Calculations on Sc2ZrCo (Pnma) with r²SCAN yield a V/N of 20 Å³ per atom. With r²SCAN+U, we obtain for AuCrO4 (P-1) a net magnetic moment μ of 0.0 μB per atom. With r²SCAN, we obtain for orthorhombic manganese cobalt germanide (Mn6Co5Ge) (Cmmm) a heat of formation of -0.2 eV atom⁻¹. Calculations on a tetragonal B2Fe5Si(112) slab (I4/mcm) with r²SCAN yield a specific surface energy of 2.4 J/m2. With revTPSS, we obtain for CaIn3 (Pm-3m) a heat of formation of -0.4 eV atom⁻¹. Calculations on a (01-14)-oriented surface of trigonal lithium magnesium germanide (Li4MgGe) (P-3m1) with r²SCAN yield a specific surface energy of 0.6 J/m2. Calculations on orthorhombic Fe2MgO9P2 (Pnma) with r²SCAN+U yield a net magnetic moment μ of 0.0 μB per atom. Calculations on orthorhombic intermetallic Co3Zn5 (Cmmm) with r²SCAN yield a net magnetic moment μ of 0.6 μB per atom. With HSE, we obtain for TlLa3O6 (Ia-3) a computed direct band gap of 2.52 eV and a computed electronic band gap Eg with SOC included of 2.33 eV. Calculations on tetragonal hafnium niobium telluride (Hf2NbTe2) (I4/mmm) with r²SCAN with the coupling to phonons yield a r2SCAN Sommerfeld coefficient of 7.23 mJ/(mol K²). With r²SCAN+U, we obtain for monoclinic Cr3Fe3Li4O16Sb2 (Cm) a shear modulus G of 82 GPa and an E of 210 GPa. With revTPSS, we obtain for hexagonal niobium nickel germanide (Nb2Ni3Ge) (P63/mmc) a heat of formation of -0.4 eV atom⁻¹. Calculations on monoclinic intermetallic Nb3WMo (C2/m) with r²SCAN yield a V/N of 17 Å³ per atom. Calculations on an orthorhombic intermetallic Mn2Pt5Ga(041) slab (Pbam) with r²SCAN yield a specific surface energy of 1.6 J/m2. Calculations on SrH(OH) (P4/nmm) with r²SCAN yield a V/N of 11 Å³ per atom. Calculations on rhombohedral Al2As2BaO7 (R32) with r²SCAN yield a shear modulus G of 26 GPa and an E of 68 GPa. Calculations on CaMn2SnO6 (R3) with HSE yield a computed direct band gap of 2.71 eV, a density ρ of 5.22 g cm⁻³ and an energy above the convex hull of competing phases of 80 meV atom⁻¹. With G0W0 with spin-orbit coupling, we obtain for monoclinic AsGe2P3Zn2 (C2) a computed bandgap energy of 1.9 eV. With HSE, we obtain for Na6OTe2 (P-3m1) a computed bandgap energy of 2.3 eV. With r²SCAN, we obtain for the (102) surface of MgIn2SnN4 (I-42m) an E_vac − E_VBM of 5.0 eV. Calculations on rhombohedral As2Te4Zr5 (R-3m) with r²SCAN+rVV10 yield a heat of formation of -1.2 eV atom⁻¹. Calculations on a β-NNb2(21-31) slab with r²SCAN yield a specific surface energy of 2.7 J/m2. Calculations on triclinic BaCeHfO6Sr (P-1) with HSE yield a computed bandgap energy of 4.2 eV. With HSE, we obtain for cubic B6Cs2H6 (Fm-3m) a computed direct band gap of 5.34 eV.